DFT results

Ru4Ni3, (100) film, about 8 Å thick ({221} on the underlying cubic axes), with Rh for the outermost Ru; GGA-PBEsol; workfunction 4.77 eV
Fe2CaSiP in I4mm, no. 107, (100) slab, 3.9 Å slab; GGA-PBEsol; workfunction 3.92 eV
AgAuMgSr in R3m, no. 160, (11-20) slab, 11.7 Å slab; HSE; workfunction 3.39 eV
Y3C2 in R-3m, no. 166, (11-20) slab, 5.4 Å slab; HSE; workfunction 2.88 eV
Cu3YMg3 in P6_3/m, no. 176, (0001) slab, 8.7 Å slab; LDA; workfunction 3.26 eV
Al3V5 in I-4m2, no. 119, (100) slab, 9.2 Å slab; HSEsol; workfunction 4.61 eV
V3AsN in Cmcm, no. 63, (110) slab, 11.7 Å slab; HSEsol; workfunction 3.90 eV
Co6ScGe6 in P6/mmm, no. 191, (10-11) slab, 3.8 Å slab; r²SCAN+rVV10; workfunction 4.69 eV
VNi, (110) film, about 9 Å thick ({100} on the underlying cubic axes), with Co for the outermost Ni; r²SCAN; workfunction 4.46 eV
PtLa in Fm-3m, no. 225, (110) slab, 4.2 Å slab; rev-vdW-DF2; workfunction 3.47 eV
cementite-type Cr3C, (001) slab, 11.2 Å slab; MGGAC; workfunction 4.60 eV
Ge4C in C2/m, (110) surface, 3.6 Å film; BEEF-vdW (remark: doubtful); workfunction 4.75 eV
Al2Mo in Cmcm, no. 63, (001) slab, 5.5 Å slab; LDA; workfunction 4.55 eV
In2Au3Pd4 in C2/m, no. 12, (100) slab, 8.3 Å slab; r²SCAN+rVV10; workfunction 4.72 eV
OsLi2Cl6 in R-3, no. 148, 2D form, layer number N = 1; r²SCAN+rVV10 (remark: doubtful: the run may have ended in a false, metastable or unconverged electronic or spin state); workfunction 6.26 eV
GaHf2N in R-3m, no. 166, (11-20) slab, 7.9 Å slab; HSE; workfunction 3.45 eV